First-principles data

rhombohedral BaTiO3 (R3m), -4.5% uniaxial strain along [0001] by DFT (PBEsol) → strain-induced change in total energy 22.30 meV/atom, σ (uniaxial, tension positive) -12.89 GPa
YbAu2In (Fm-3m), +1.5% biaxial strain in the (111) plane, other dimensions held by CHGNet 0.3.0 (machine-learned potential) → strain-induced change in total energy 3.685 meV/atom, mean in-plane stress (negative in compression) 1.449 GPa
Al₂AsGaSb₂ (Imm2, No. 44), +0.5% (001) biaxial strain by PW91 → strain-induced change in total energy 0.369 meV/atom, mean in-plane stress (negative in compression) 0.421 GPa
In5P4As (I-4m2), -0.75% biaxial strain in the (001) plane by DFT (PBE) → strain-induced change in total energy 0.803 meV/atom, mean in-plane stress (negative in compression) -0.622 GPa
ordered W₀.₅Mo₀.₅Te₂ (Cm, No. 8), -1.6% [010] uniaxial strain by rev-vdW-DF2 → strain-induced change in total energy 2.588 meV/atom, σ (uniaxial, tension positive) -2.017 GPa
Ru₂Th (Fd3̄m, No. 227), +2% (001) biaxial strain by CHGNet 0.3.0 (machine-learned potential) → strain-induced change in total energy -0.303 meV/atom, mean in-plane stress (negative in compression) -0.015 GPa
4H-silicon carbide (P6₃mc, No. 186), +1.2% (0001) biaxial strain by r2SCAN meta-GGA → strain-induced change in total energy 5.174 meV/atom, mean in-plane stress (negative in compression) 7.114 GPa
orthorhombic tridymite (silica) (C222₁, No. 20), -3% [010] uniaxial strain by PET-OMAD-S (machine-learned potential) → strain-induced change in total energy 2.466 meV/atom, σ (uniaxial, tension positive) -1.501 GPa
ZrO₂ (zirconia) (P4₂/nmc, No. 137), +1.5% [110] uniaxial strain by DFT (PBEsol) → strain-induced change in total energy 3.192 meV/atom, σ (uniaxial, tension positive) 6.238 GPa
PtRhRu₂ (P3m1, No. 156), uniaxially strained by -3.6% along [11̄00], zero transverse strain by SevenNet-0 (machine-learned potential) → strain-induced change in total energy 21.52 meV/atom, σ (uniaxial, tension positive) -13.65 GPa
AuCuNi₄Sn₂ (R3̄m, No. 166), +1.5% (0001) biaxial strain by PET-OMat-S (machine-learned potential) → strain-induced change in total energy 5.029 meV/atom, mean in-plane stress (negative in compression) 3.760 GPa
cubic perovskite potassium niobate, +3% (001) biaxial strain by PET-MAD-S 1.6+D3(BJ) (machine-learned potential) → strain-induced change in total energy 25.82 meV/atom, mean in-plane stress (negative in compression) 10.33 GPa
WZ indium phosphide, +3% [0001] uniaxial strain by Vashishta (force field) → strain-induced change in total energy 7.755 meV/atom, σ (uniaxial, tension positive) 3.256 GPa
monoclinic hafnium oxide (P2₁/c, No. 14), -1.5% (001) biaxial strain by MACE-MPA-0 (machine-learned potential) → strain-induced change in total energy 6.492 meV/atom, mean in-plane stress (negative in compression) -5.937 GPa
GaB4P5 (Cm), +1.2% biaxial strain in the (001) plane by PET-OMat-S (machine-learned potential) → strain-induced change in total energy 3.452 meV/atom, mean in-plane stress (negative in compression) 3.424 GPa
P₆PbSn₂Zn₃ (P4̄m2, No. 115), -3.6% (100) biaxial strain by SevenNet-l3i5 (machine-learned potential) → strain-induced change in total energy 21.93 meV/atom, mean in-plane stress (negative in compression) -4.098 GPa
ordered W₀.₅Mo₀.₅Co₃ (P6̄m2, No. 187), uniaxially strained by +2% along [112̄0], zero transverse strain by MACE-MPA-0 (machine-learned potential) → strain-induced change in total energy 6.243 meV/atom, σ (uniaxial, tension positive) 8.357 GPa
cubic gallium nitride, -0.75% (001) biaxial strain by Tersoff (force field) → strain-induced change in total energy 1.035 meV/atom, mean in-plane stress (negative in compression) -1.948 GPa
Ga3Al3P5As (Pmm2), +1% uniaxial strain along [100], other dimensions held by GFN1-xTB (tight binding) → strain-induced change in total energy 0.780 meV/atom, σ (uniaxial, tension positive) 1.159 GPa
Al (Fm-3m), +2% biaxial strain in the (001) plane by DFT (PBE) (remark: doubtful) → strain-induced change in total energy 7.328 meV/atom
SnO (tin monoxide), 2D sheet, in-plane uniaxial ε = +1.6%, ⊥ shortest lattice translation by DFT (PBEsol) → strain-induced change in total energy -0.133 meV/atom, 2D uniaxial stress σ (positive in tension) -0.081 N/m
cubic lanthanum titanium trioxide (Pm3̄m, No. 221), +1.2% (001) biaxial strain by PET-MAD-S 1.6 (machine-learned potential) → strain-induced change in total energy 3.576 meV/atom, mean in-plane stress (negative in compression) 3.890 GPa
AsIn₇P₆ (Imm2, No. 44), uniaxially strained by -1.5% along [001], zero transverse strain by PET-OMat-S (machine-learned potential) → strain-induced change in total energy 1.545 meV/atom, σ (uniaxial, tension positive) -1.245 GPa
Ag2TaNbO6 (R3), +4.5% biaxial strain in the (0001) plane by DFT (PBE) → strain-induced change in total energy 31.89 meV/atom, mean in-plane stress (negative in compression) 8.347 GPa